1. AlSb [No. 216], B<sub>Sb</sub>, q = -2: r2SCAN B off-site displacement Δr 0.00 angstrom
2. one K atom on free-standing monolayer 1H-TaS2 with one Ta vacancy: rev-vdW-DF2 (remark: the same calculation in r2SCAN+rVV10 missed its lab check) binding strength at the deepest site, measured from the isolated atom (positive if bound) 3.42 eV, energy of the transition state for crossing the sheet, with the free atom as zero -1.19 eV, energy at the most stable site relative to bulk K -2.59 eV, energy at the through-sheet saddle point with respect to bulk potassium -0.36 eV, energy of the lowest-energy site referenced to the adatom on the pristine sheet -0.01 eV, relative energy of the pass-through transition state (zero: adatom on pristine sheet) 2.22 eV
3. WN [No. 221], Ru<sub>W</sub>, chemical potentials bounded by the elemental phases or spontaneous vacancy formation, competing compounds not considered: optB86b-vdW on r2SCAN geometries (remark: not checked against measurements) dissolution energy of Ru from bulk Ru (W-rich) 1.44 eV, dissolution energy of Ru from bulk Ru (N-rich) 0.36 eV
4. hydroxylated bixbyite In2O3(111), with 3.4 bridging OH per nm², band of the O-H stretch of weakly hydrogen-bonded OH bonded to three In (the higher in wavenumber of 2 such; one mode per cell) at the reacting site after the step O-H* + HfCl4 → O-HfCl3* + HCl, 1.8 nm² cell: r2SCAN+rVV10 (remark: such values missed their lab check in r2SCAN+rVV10; the product may have lower forms) wave number (harmonic) 3647 1/cm, harmonic wavenumber with deuterium substituted for hydrogen 2656 1/cm
5. formation of cyclo[CCCCHCH(O)CH]* and H* from cyclo[CCCHCH(O)CHCH]* on the Mo(110) facet: RPBE//rev-vdW-DF2 (remark: not checked against measurements) Δ<sub>r</sub>E for separately adsorbed species 0.39 eV
6. bare ruthenium(0001), reaction Hf(NEtMe)4 → C12H31HfN4* + H* (by C-H scission; Hf(NEtMe)4 = tetrakis(ethylmethylamido)hafnium) at a full inhibitor layer of acetic acid (bound by AcOH → C2H3O2* + ½ H2; 7.6 per nm²), less one molecule per cell,, surface cell area 1.57 nm²: rev-vdW-DF2//r2SCAN+rVV10 (remark: not checked against measurements) apparent activation energy relative to the separated reactants 0.70 eV, surface reaction barrier starting from the adsorbed state 1.30 eV, change in transition-state energy on inhibition, inhibited minus uninhibited, most favourable site on each surface 3.41 eV, reaction energy to the adsorbed products, relative to the separated reactants 0.60 eV
7. the gas-phase reaction CH3C(O)OH + SiH(OSiH3)3 → H2 + Si(OSiH3)3(OC(O)(CH3)), second reactant: a molecular model of a hydride; surface modeled: silica: r2SCAN-D4//ωB97X-D3(BJ) (remark: not checked against measurements) activation enthalpy at 298 K relative to the separated reactants on the singlet surface 58.5 kJ mol⁻¹
8. indium gallium oxide (amorphous, 2 In per 1 Ga), O atom (bonded to 2 In and 1 Ga; 2.46 Å from the defect) at an O vacancy holding two H (charge 0; as two H on metals; the missing O was bonded to 3 In and 1 Ga; nearest metals Ga at 1.9 Å, In at 2.2 Å, In at 2.3 Å, In at 2.5 Å and In at 3.4 Å): r2SCAN (remark: such values missed their lab check; a learned potential made the glass) ¹⁷O C_Q 3.84 MHz, quadrupole asymmetry parameter η 0.72
9. gas-phase reaction RhH(PF3)4 → RhH(PF3)3 + PF3: CCSD(T)//PBE0-D3(BJ) (remark: not checked against measurements) ΔH<sub>rxn</sub> at 298 K 130.8 kJ mol⁻¹
10. Si(100)-(2×1), with one H on each dimer atom, etch step (*O)(*Si)(*SiH)SiH + H2O2(g) → (*O)(*SiH)SiH(OH) + *Si(OH) (H2O2 breaking the Si-Si back bond; O inserted in one of its back bonds), 1.18 nm² cell: HSE06-D3(BJ)//r2SCAN+rVV10 (remark: not checked against measurements) reaction energy from the separated reactants to the product -4.83 eV
11. dissociative electron attachment to gas-phase C<sub>2</sub>F<sub>5</sub>I yielding C<sub>2</sub>F<sub>5</sub>⁻ + I, parent molecule: pentafluoroiodoethane: B2GP-PLYP-D3(BJ)//ωB97X-D3(BJ) (remark: not checked against measurements) thermodynamic threshold (T = 0 K) 0.34 eV
12. oxygen vacancy in amorphous mixed Ga–Zn oxide, metal ratio Ga:Zn = 2:1, number of atoms: 168, sample index: 6, Fermi level: CBM, reference: ½O<sub>2</sub>: HSE06 (remark: a learned potential made the glass; not checked against measurements) min. E<sub>f</sub> over sites (charge state +2) 3.90 eV
13. a-SiO<sub>2</sub>, reaction Si-O + H2 → Si-H + H-O of one molecule with one Si-O bond, TS, one representative site with initial d(Si–O) = 1.62 Å and ∠Si–O–Si = 139°, attacked Si neighbors 4 O, leaving O neighbors 2 Si: r2SCAN+rVV10 (remark: a learned potential made the glass; the highest of 2 saddles) imag. freq. (rest of host fixed) 729 1/cm, separation between the Si under attack and the departing O 1.81 angstrom, internuclear distance r between the target silicon and the molecule's hydrogen atom that attacks it 1.66 angstrom, d(H_attacking–H_transferred) 1.28 angstrom, separation between the departing oxygen and the hydrogen being transferred 1.06 angstrom
14. oxygen vacancy in amorphous mixed In–Ga oxide, metal ratio In:Ga = 1:1, O site with 3 In + 1 Ga neighbours, averaged over 6 sites, E<sub>F</sub> = CBM, ½O<sub>2</sub> reference: HSE06 (remark: a learned potential made the glass; not checked against measurements) ΔE<sub>f</sub> (charge +2) 3.15 eV
15. initially clean amorphous InGaZnO<sub>4</sub> after adsorption of 6.0 HBr/nm², 1.16 nm² supercell: r2SCAN+rVV10 (remark: a rebuilt layer, which a real surface needn't reach; one patch of a glass that a learned potential made) ΔE<sub>vac</sub> vs. the unmodified surface (referenced to the potential deep in the slab) 0.67 eV
16. gaseous TaCl5(SMe2), name: pentachloro(dimethyl sulfide)tantalum: B2GP-PLYP-D3(BJ)//ωB97X-D3(BJ) (remark: not checked against measurements) ionisation energy (vertical) 10.00 eV, vertical electron affinity 1.89 eV, EA_ad 2.22 eV, anion vertical detachment energy 2.49 eV